Compound & Space group & Case & Method & Result \\
\hline
Cd3Hg3Se5Te & #12 & - & BLYP & electronic density of states near the Fermi level (within about 0.4 eV) 0.341 states/eV per atom \\
Cs3FO4Se & #140 & - & DFT-HSE06 & density 4.473 g/cm³; mean nearest-neighbor separation 2.250 Å; lattice parameter along the a axis 8.207 Å; unit-cell parameter c 12.36 Å; mean first-shell distance ⟨R⟩ for the Cs site 3.214 Å \\
GdOSi & #166 & - & SCAN0 & largest local magnetic moment (spin contribution) 6.877 μ_B \\
Cd3Hg3Se2Sn2Te6 & #1 & - & DFT-HSE06 & volume 33.3 Å3/atom \\
As3B7Sb4 & #146 & biaxially strained by -1.2% in the (0001) plane & PET-OMat-S (machine-learned potential) & elastic strain energy 4.175 meV atom⁻¹; avg. in-plane stress (+ = tension) -3.481 GPa \\
AuBaBiSe3 & #11 & - & DFT-PBEsol & calculated E_g^dir 0.652 eV \\
AlIn2Se3 & #1 & [010] axis strained uniaxially by +1.2% & sX-LDA & calculated electronic band gap 1.35 eV \\
CrTi2NbN4 & Cm & spins up-up-down & DFT-r2SCAN & calculated electronic band gap 0.00 eV \\
C4H10N4O2 & #2 & at 4 GPa & HSE06+BSE & E_b (lowest direct exciton) 1.527 eV; energy of the first bright exciton 5.499 eV; BSE refractive index at 589 nm 1.770 \\
Al5As7Ga3P & #6 & [001] axis strained uniaxially by +0.8% & DFT-r2SCAN & conduction-band effective mass 0.16 m₀ \\
KSc2I6 & P-31m & - & PET-OMat-S (machine-learned potential) & elastic stiffness constant C44 3.85 GPa; Poisson's ratio (Hill) 0.269; polycrystalline longitudinal elastic wave velocity v_l 2.161 km/s; v_t (polycrystal) 1.215 km/s; Θ_D (elastic) 113.8 K \\
Co6Fe5Ga & #65 & shear strain of +2.25% between the [001] and [010] directions & HSEsol & calculated electronic band gap 0.00 eV \\
AlHf5Hg4 & #123 & - & PBEsol+SOC & electronic density of states near the Fermi level (within about 0.2 eV) 0.823 states/eV per atom \\
CH2ClI & #33 & biaxially strained by -0.5% in the (001) plane & rVV10 & conduction-band effective mass 1.19 m₀ \\
CuPt12Re3 & #123 & - & r²SCAN+rVV10 & formation energy per atom 0.02 eV/atom \\
AuHf3N & #221 & biaxially strained by -2% in the (110) plane & rev-vdW-DF2 & electronic density of states near the Fermi level (within about 0.2 eV) 0.563 states/eV per atom \\